Computed values

a single Na adatom on bare tetragonal W2N(001), of the β-Mo2N type by transition-state theory on rev-vdW-DF2 (remark: the same calculation in r2SCAN+rVV10 missed its lab check on barriers; the surface is metastable, as it has a lower form; only a scale, as the barrier is under 3 kT) => rate per path of hopping in the easiest direction (400 °C) 2e+11 s⁻¹
single Nb atom adsorbed on Ta(100) by transition-state theory on r²SCAN+rVV10 (remark: this method missed its lab check on barriers) => rate per path of hopping in the easiest direction (25 °C) 5.2 s⁻¹, rate per path of hopping in the easiest direction (100 °C) 1200 s⁻¹, rate per path of hopping in the easiest direction (250 °C) 570000 s⁻¹, rate per path of hopping in the easiest direction (400 °C) 1.8e+07 s⁻¹
isolated platinum adatom on the (111) surface of iridium subjected to 3% tensile biaxial strain by transition-state theory on r²SCAN+rVV10 (remark: not checked against measurements; the program warned about an electronic state) => rate per path of hopping in the easiest direction (25 °C) 5.1e+06 s⁻¹, rate per path of hopping in the easiest direction (100 °C) 7e+07 s⁻¹, rate per path of hopping in the easiest direction (250 °C) 1.4e+09 s⁻¹, rate per path of hopping in the easiest direction (400 °C) 7.2e+09 s⁻¹
isolated Na adatom on H-covered Si(111) (H bound 1:1 to the top-layer Si atoms) by transition-state theory on HSE06//r²SCAN+rVV10 with r²SCAN+rVV10's prefactor (remark: the same calculation in r2SCAN+rVV10 missed its lab check on barriers; the program warned about an electronic state; only a scale, as the barrier is under 3 kT) => rate per path of hopping in the easiest direction (400 °C) 1.5e+11 s⁻¹
isolated Au atom on TiN(111) capped with a complete layer of F on the lattice sites of the next N layer by transition-state theory on r²SCAN+rVV10 (remark: this method missed its lab check on barriers; the adatom is metastable, as it's lower once it enters or rearranges the surface; a lower route may have been missed; an idealized termination) => rate per path of hopping in the easiest direction (25 °C) 2e+09 s⁻¹, rate per path of hopping in the easiest direction (100 °C) 7.2e+09 s⁻¹, rate per path of hopping in the easiest direction (250 °C) 3.1e+10 s⁻¹
single Co adatom on Cu(100) with 0.25 ML Ir substituted into the top layer by transition-state theory on PBEsol with r²SCAN+rVV10's prefactor (remark: not checked against measurements; the adatom is partly embedded, or the surface buckles under it; the added element's arrangement is assumed) => rate per path of hopping in the easiest direction (25 °C) 100 s⁻¹, rate per path of hopping in the easiest direction (100 °C) 14000 s⁻¹, rate per path of hopping in the easiest direction (250 °C) 3.7e+06 s⁻¹, rate per path of hopping in the easiest direction (400 °C) 8.4e+07 s⁻¹
single Sn atom adsorbed on Re(0001) by transition-state theory on RPBE with r²SCAN+rVV10's prefactor (remark: the same calculation in r2SCAN+rVV10 missed its lab check on barriers; only a scale, as the barrier is under 3 kT) => rate per path of hopping in the easiest direction (250 °C) 1.3e+11 s⁻¹, rate per path of hopping in the easiest direction (400 °C) 2.2e+11 s⁻¹
single V atom adsorbed on Rh(110) by transition-state theory on RPBE with PBEsol's prefactor (remark: the same calculation in r2SCAN+rVV10 missed its lab check on barriers; the adatom is metastable, as it's lower once it enters or rearranges the surface; functionals disagree on its spin; only a scale, as the barrier is under 3 kT) => rate per path of hopping in the easiest direction (250 °C) 1.1e+11 s⁻¹, rate per path of hopping in the easiest direction (400 °C) 2e+11 s⁻¹
a single Zn adatom on bare NiAl(110) by transition-state theory on rev-vdW-DF2 with r²SCAN+rVV10's prefactor (remark: the same calculation in r2SCAN+rVV10 missed its lab check on barriers) => rate per path of hopping in the easiest direction (25 °C) 2e+08 s⁻¹, rate per path of hopping in the easiest direction (100 °C) 1.6e+09 s⁻¹, rate per path of hopping in the easiest direction (250 °C) 1.6e+10 s⁻¹, rate per path of hopping in the easiest direction (400 °C) 6e+10 s⁻¹
isolated Co_ad on Pt(111) with a 1/4 ML C adlayer by transition-state theory on PBEsol with r²SCAN+rVV10's prefactor (remark: not checked against measurements; the added element's arrangement is assumed) => rate per path of hopping in the easiest direction (25 °C) 0.014 s⁻¹, rate per path of hopping in the easiest direction (100 °C) 11 s⁻¹, rate per path of hopping in the easiest direction (250 °C) 22000 s⁻¹, rate per path of hopping in the easiest direction (400 °C) 1.5e+06 s⁻¹
a single Ta adatom on Mg(0001) by transition-state theory on RPBE with r²SCAN+rVV10's prefactor (remark: the same calculation in r2SCAN+rVV10 missed its lab check on barriers; only a scale, as the barrier is under 3 kT) => rate per path of hopping in the easiest direction (25 °C) 1.8e+11 s⁻¹, rate per path of hopping in the easiest direction (100 °C) 2.7e+11 s⁻¹, rate per path of hopping in the easiest direction (250 °C) 4.2e+11 s⁻¹, rate per path of hopping in the easiest direction (400 °C) 5.4e+11 s⁻¹
lone Al adatom on an Mn-doped Al(111) surface (1/4 of top-layer sites substituted) by transition-state theory on r²SCAN+rVV10 with PBEsol's prefactor (remark: not checked against measurements; the adatom is metastable, as it's lower once it enters or rearranges the surface; the adatom is partly embedded, or the surface buckles under it; the added element's arrangement is assumed) => rate per path of hopping in the easiest direction (25 °C) 3.2e+11 s⁻¹